With DFT (r2SCAN), we obtain for Sb5Se8(100) [F-43m] a γ_surf of 0.11 J m⁻².

With r2SCAN+rVV10, we obtain for the Li-Ag-Ga compound LiAgGa2 [P4/mmm] a bulk modulus B of 69 GPa.